TiHfCN (P4mm), O substituting for C (site 1 of 3), 1 in 12 by r²SCAN → substitution energy E_sub -3.53 eV
tetragonal NbGdO4 (001), film thickness 11.0 Å by GGA-PBEsol → average nearest-neighbor distance 1.935 Å, slab thickness between the outermost nuclei 10.08 Å, closest atom–atom distance 1.826 Å
MgSc3Ir2 (P4/mmm), (110) surface, 4.4 Å film by rev-vdW-DF2 → DOS within ~0.2 eV of EF 0.932 states/eV per atom
Zn2Pd2Ca (I4/mmm, No. 139) by PET-OMat-S (machine-learned potential) → minimum optical phonon frequency ω_min at the Γ point (imaginary modes negative) 44.07 1/cm
Zn2Mg2Sr (100) (I4/mmm, No. 139), film thickness 13.3 Å by HSEsol (remark: doubtful: it includes the strain energy of another functional's geometry) → surface energy per unit area 0.80 J m⁻²
V2W2S5Se3 (P3m1, No. 156), antimony at the tungsten position (Sb_W) (site 2 of 2), 1 in every 6 substituted by r2SCAN+D3(BJ) → DOS within ~0.4 eV of EF 0.264 states/eV per atom, spin polarisation near the Fermi level -12.86 %, net spin magnetisation per cell 5.969 Bohr magnetons, largest atomic spin magnetic moment 1.063 Bohr magnetons
Sc6GeS5 (C2/m) by LDA → DOS within ~0.4 eV of EF 0.461 states/eV per atom
SnTe2 (I4/mmm, No. 139) by HSE → DOS within ~0.4 eV of EF 0.491 states/eV per atom
Cu3Ti5 (P4/mmm, No. 123), neutral titanium antisite on the copper site (Ti_Cu) (site 2 of 2), 32-atom cell, Cu-rich growth conditions by r²SCAN → formation energy E_f 0.90 eV
Mg5Sb (100) (Cmmm, No. 65), film thickness 8.9 Å by r2SCAN+D3(BJ) → workfunction 3.79 eV
IrCo (R3m) by LDA (remark: not the ground state) → DOS within ~0.4 eV of EF 1.338 states/eV per atom, spin polarisation near the Fermi level -12.10 %, largest atomic spin magnetic moment 1.491 Bohr magnetons
Na2GeS3 (P21/c), As substituting for S (5-fold site), 1 in 12 by HSE → substitution energy E_sub 2.48 eV
Al5Ga3Sr2 (C222, No. 21), nickel at the aluminum position (Ni_Al) (site 2 of 4), 1 in every 15 substituted by r²SCAN → a 6.146 Å, lattice parameter b 6.152 Å, lattice constant c 11.10 Å, avg. dopant–NN distance (4 neighbors) 2.460 Å, atomic volume change ΔΩ/Ω0 -2.579 %
Al4PdIr3La2 (P-4m2, No. 115), neutral aluminum interstitial (Al_i), 40-atom cell, μi = μi(pure element) by OFR2 (remark: doubtful: it includes the strain energy of another functional's geometry) → formation energy E_f 2.08 eV
Os2TaMg (P4/mmm, No. 123) by r2SCAN+SOC → DOS within ~0.4 eV of EF 0.611 states/eV per atom
NbMoPt4 (Pmmm), (110) surface, 4.5 Å film by GGA-PBEsol → DOS within ~0.2 eV of EF 0.706 states/eV per atom